rocksalt lanthanum monophosphide (space group #225), lanthanum-site barium (BaLa), 1 in every 16 substituted
functional: DFT-PBEsol
remark: doubtful
N(E) within ~0.4 eV of E_F: 0.242 states/eV per atom

TiW₂ (112̄0) (space group #164), 6.7 Å thick layer
functional: DFT-PBEsol
average nearest-neighbor distance: 2.654 angstrom
separation of the film's two opposite outermost atomic planes: 4.521 angstrom
shortest interatomic distance: 2.627 angstrom

CoNiSi4 (space group I41/amd), (110) surface, 7.6 Å film
functional: DFT (LDA)
remark: doubtful: it includes the strain energy of another functional's geometry
surface energy γ: 1.94 J m⁻²

In₂GeSiO₇ (space group #8), neutral oxygen vacancy (VO) (site 4 of 5), 33-atom host supercell, chemical potentials taken from the elemental phases
functional: MACE-MPA-0 (machine-learned potential)
defect formation energy: 5.17 eV

cubic boron monoarsenide
functional: r²SCAN+D3(BJ)
remark: doubtful: it includes the strain energy of another functional's geometry
ΔH_f: -0.12 eV per atom

Y₄P₂Se₂S (space group #111)
functional: PET-MAD-S 1.6 (machine-learned potential)
aggregate shear-wave velocity V_S: 1.640 km/s
Debye temperature from elastic constants: 176.0 K

SiO₂ (silicon dioxide) (space group #182), neutral oxygen vacancy (VO) (site 1 of 2), 36-atom cell, O-rich growth conditions
functional: MACE-MPA-0 (machine-learned potential)
defect formation energy: 5.69 eV

In₂GaAl₂Sb₅ (space group #160)
functional: DFT-PBE
lattice parameter a: 4.518 angstrom
c-axis lattice parameter: 55.38 angstrom
density ρ: 4.896 g/cc
average nearest-neighbor distance: 2.738 angstrom
shortest interatomic distance: 2.694 angstrom

AgAlTe₂ (silver aluminium telluride) (space group #6), silver-site cadmium (CdAg) (site 2 of 4), 1 in every 8 substituted
functional: DFT-PBE
remark: doubtful: it includes the strain energy of another functional's geometry
substitution energy E_sub: -0.49 eV

MnSSe (space group #10)
functional: rev-vdW-DF2
N(E) within ~0.2 eV of E_F: 0.546 states/eV per atom
degree of spin polarisation around E_F: -27.04 %
largest single-site spin moment (m_max): 2.737 Bohr magnetons

InGaSe₂ (space group #186), freestanding sheet, number of layers: 3
functional: HSEsol
remark: doubtful
ionization potential (IP): 5.68 eV

HfTaC₂ (space group #166), carbon-site nitrogen (NC), with 25% nitrogen
functional: DFT-PBEsol
N(E) within ~0.4 eV of E_F: 0.285 states/eV per atom

TiSn₂S₆ (space group #12), freestanding sheet, 1L
functional: r²SCAN+D3(BJ)
average nearest-neighbor distance: 2.499 angstrom
thickness between the outermost atoms: 2.944 angstrom
lattice parameter a: 3.576 angstrom
unit cell dimension b: 18.77 angstrom

NiPt₃Si₄ (space group #107), neutral silicon vacancy (VSi) (next to 1 Ni and 5 Pt), 32-atom host supercell, chemical potentials taken from the elemental phases
functional: DFT-r2SCAN
remark: doubtful: it includes the strain energy of another functional's geometry
defect formation energy: 0.80 eV

Na₆ZnGe₂ (space group #12)
functional: DFT-r2SCAN
N(E) within ~0.2 eV of E_F: 0.043 states/eV per atom

orthorhombic tin(II) selenide (space group #62), freestanding sheet, number of layers: 3
functional: DFT-HSE06
theoretical smallest direct gap: 1.429 eV
measured: bulk SnSe (orthorhombic, Pnma): smallest direct gap = 1.2 eV (300 K)